Simulation summary

Within BLYP, the (111) facet of Ti2Rh6B (space group Fm-3m) (film 4.5 angstroms in thickness) is found to have a near-Fermi-level density of states (DOS, window half-width ≈ 0.2 eV) of 1.403 states/eV per atom.
A slab model of the (010) surface of TaWSi (thickness ≈ 9 Å, indexed as {100} in the underlying tetragonal cell, Mo substituted for the outermost Ta) was studied in r2SCAN, where its near-Fermi-level density of states (DOS, window half-width ≈ 0.2 eV) equals 0.713 states/eV per atom.
Within MN15-L, a sodium atom occupying a silicon lattice site in Nb3Si2 (space group P4/mbm) (1 out of 12) is found to have a near-Fermi-level density of states (DOS, window half-width ≈ 0.4 eV) of 0.524 states/eV per atom.
The (11-20) surface of Pt2PdNi3 (space group P3m1) (5.3 Å film) was studied in WC, where its magnetic moment per atom equals 0.57 μB/atom.
Within PBEsol, Fe3Co2Si3 (space group Cmmm) is found to have an average volume per atom of 10.5 Å³ per atom.
Within r²SCAN+D3(BJ)-ATM+SOC, ScTlGeBr6 (space group P312) is found to have a theoretical lowest direct band-gap energy E_dir of 2.928 eV.
The (100) facet of CaPdNiP2 (space group I-4m2) (film 8.0 angstroms in thickness) was studied in MS-B86bl, where its near-Fermi-level density of states (DOS, window half-width ≈ 0.2 eV) equals 0.409 states/eV per atom.
Within PBEsol, ordered Hf1.75Ti0.25TaFe (space group C2/m) (remark: doubtful: it relaxed to a cell whose proportions differ from the given one's by over 8%) is found to have a heat of formation of -0.07 eV per atom.
ordered Sn0.5Ge0.25Si0.25O2 (space group Imm2) was studied in HSE06, where its theoretical widest DOS gap near the Fermi level E_F equals 3.792 eV and its theoretical E_LUMO − E_HOMO equals 3.792 eV.
P substituting for As in Pd7InSb2As2 (space group C2/m) (1 in 8) was studied in r2SCAN, where its cell parameter a equals 5.522 Å, its b-axis lattice constant equals 5.523 Å, its c equals 15.40 Å, its mean dopant-site bond length (CN = 5) equals 2.345 Å and its atomic volume change ΔΩ/Ω_0 equals -0.494 %.
A neutral tantalum monovacancy in Ta2Pd9Ga (space group P4/mmm) (calculated in a cell of 24 atoms) was studied in LAK, where its near-Fermi-level density of states (DOS, window half-width ≈ 0.4 eV) equals 0.457 states/eV per atom.
Within PET-MAD-S 1.6 (machine-learned potential), AgHg2BSe4 (space group I-4) is found to have a second-order elastic constant C44 of 25.09 GPa, a Poisson's ratio (Voigt–Reuss–Hill average) of 0.350, a longitudinal wave velocity of the polycrystalline aggregate of 3.449 km s⁻¹, a v_t (polycrystal) of 1.656 km s⁻¹ and a θ_D^el of 191.8 K.
TiRh4Al3 (space group P4/mmm) was studied in r²SCAN+rVV10, where its near-Fermi-level density of states (DOS, window half-width ≈ 0.4 eV) equals 0.508 states/eV per atom.
LaNi4Si2 (space group I4/mcm) was studied in HSEsol, where its theoretical VBM–CBM gap equals 0.00 eV.
A molybdenum atom occupying an iron lattice site (next to 3 Fe and 5 Si) in Fe11Si5 (space group Pm-3m) (1 out of 22) was studied in HSE06 (remark: doubtful: the cells may differ in a second way, such as a distortion that only some of them made, so their differences needn't come from the stated change), where its near-Fermi-level density of states (DOS, window half-width ≈ 0.4 eV) equals 0.299 states/eV per atom, its spin polarization near the Fermi level equals -31.07 % and its cell spin magnetic moment equals 53.29 μB.
Within PBEsol, a neutral P vacancy (site 2 of 2) in Zr4P3S (space group R-3m) (32-atom cell) is found to have a near-Fermi-level density of states (DOS, window half-width ≈ 0.4 eV) of 0.515 states/eV per atom.